Simulation summary

formula; space group; case; method; remark; result; measured
tetragonal CoNi2Zn; I4/mmm; -; HSE; doubtful: it includes the strain energy of another functional's geometry; formation energy -0.14 eV per atom; -
BaScAuS3; P21/m; (010) surface, 7.8 Å film; DFT-LDA; doubtful: it includes the strain energy of another functional's geometry; surface energy per unit area 0.71 J/m^2; -
orthorhombic ZrCuGe; Pnma; titanium substitutional on zirconium, 1 in 8; vdW-DF2; -; electronic density of states near the Fermi level (within about 0.4 eV) 0.470 states/eV per atom; -
(001)-oriented orthorhombic In2HfO5 surface; Cmcm; 16.1 Å film; r2SCAN+D3(BJ); -; ionization energy 6.34 eV; -
monoclinic Y5Ga4; C2/m; -; r2SCAN+D3(BJ)-ATM; -; formation energy -0.70 eV per atom; -
trigonal B6P2AsSb3; P3m1; neutral missing antimony atom (site 2 of 3), 48-atom cell, from the pure elements; GGA-PBEsol; -; ΔEf 4.41 eV; -
Pt3O4; Pm-3n; (111) surface, 4.8 Å film; SOGGA; -; electronic density of states near the Fermi level (within about 0.2 eV) 1.265 states/eV per atom; -
orthorhombic MnPt4Co3Ni; Imm2; -; GGA-PBEsol; -; "electronic density of states near the Fermi level (within about 0.4 eV) 1.107 states/eV per atom; spin polarization P close to the Fermi level -29.51 %; largest single-site spin moment (m_max) 3.202 Bohr magnetons; ΔE_mix vs. I4/mmm MnPt4Ni4 and I4/mmm MnPt4Co4 -0.773 meV atom⁻¹"; -
HfCoAl; P31m; -; GGA-PBEsol; -; electronic density of states near the Fermi level (within about 0.4 eV) 0.695 states/eV per atom; -
rhombohedral LaCuO3; -; sodium substitutional on copper, 1 in 8; r2SCAN+SOC; doubtful: it includes the strain energy of another functional's geometry; energy of substitution -0.01 eV; -
monoclinic RuRh2Pt6; C2/m; neutral missing platinum atom (next to 6 Pt, 5 Rh and 1 Ru), 36-atom cell; DFT-LDA; -; electronic density of states near the Fermi level (within about 0.4 eV) 1.457 states/eV per atom; -
rhombohedral magnesium telluride; R-3m; two-dimensional (2D) nanosheet, 2 layers; TASK; -; calculated direct band gap 4.587 eV; bulk MgTe (zincblende, F-43m): band gap = 3.4 eV (direct, low temperature)
(100)-oriented orthorhombic MgZn4S4Se surface; Imm2; 5.8 Å film; HSE; -; calculated energy band gap 3.13 eV; -
Hf3In; P63/mmc; -; GGA-PBEsol; -; "electronic density of states near the Fermi level (within about 0.4 eV) 0.856 states/eV per atom; polycrystalline shear modulus in the Voigt-Reuss-Hill approximation 54.93 GPa; polycrystalline Young's modulus (Hill) 142.1 GPa; elastic constant C11 183.1 GPa; elastic constant C12 86.27 GPa; elastic constant C13 68.12 GPa"; -
Ni3Sn2; R-3m; (10-11) surface, 4.4 Å film; r²SCAN; -; electronic density of states near the Fermi level (within about 0.2 eV) 1.039 states/eV per atom; -
(010)-oriented orthorhombic LiMgInO3 surface; Imm2; 8.6 Å film; SCAN; -; calculated direct band gap 2.838 eV; -